crystal  space group  system  theory  result
CdGaPS  R3m, no. 160  -  an independent-particle absorption spectrum (r²SCAN+rVV10, shifted to HSE06's gap)  theoretical maximum solar cell efficiency for a film 30 nm thick 4.05 %; calculated offset of the absorption edge above Eg 0.06 eV; refractive-index anisotropy at 589 nm 0.066; refractive index at 589 nm 2.93
tetradymite Bi2Te2S  -  temperature: 600, bands: hse06, carriers: holes, doping: 19  AMSET without the carriers' screening of phonons (r²SCAN's bands fitted to HSE06's, with spin-orbit coupling)  fraction of hole scattering due to polar phonons in the pure crystal at 600 K 90 %; polar optical phonon scattering rate of holes in the pure crystal at 600 K 126.1 per ps; σ (p = 10¹⁹ cm⁻³, 600 K, AMSET) 57 S/cm; Seebeck coefficient calculated with AMSET at 600 K and a hole concentration of 10¹⁹ cm⁻³ 224 μV K⁻¹